Simulation summary

compound, space group, theory, result
Ba2Ni(BO3)2, R-3m, r²SCAN+U, barium electric field gradient (Vzz) 18.7 ×10²¹ V/m²; ηQ(Ba) 0.00; magnitude of e²qQ/h at the Ba site 106 MHz; highest nuclear quadrupole resonance frequency of barium 53.2 MHz; nickel electric field gradient (Vzz) 0.29 ×10²¹ V/m²; ηQ(Ni) 0.13
InCuLiF6, "P42nm, No. 102", r²SCAN+U, F 2p orbital occupancy per atom 5.6; VBM-referenced center of mass of the occupied F 2p partial DOS -2.84 eV
La2AsS, "R-3m, No. 166", r²SCAN+rVV10, g(EF) 0.36 per eV per atom
GaAg2TlTe4, "I-4, No. 82", r²SCAN+rVV10, VBM-referenced center of mass of the occupied Ga 4s partial DOS -7.26 eV; Ga 4p orbital occupancy per atom 1.9; Te 5s orbital occupancy per atom 1.7; VBM-referenced center of mass of the occupied Te 5s partial DOS -11.33 eV; Te 5p orbital occupancy per atom 4.4; VBM-referenced center of mass of the occupied Te 5p partial DOS -2.64 eV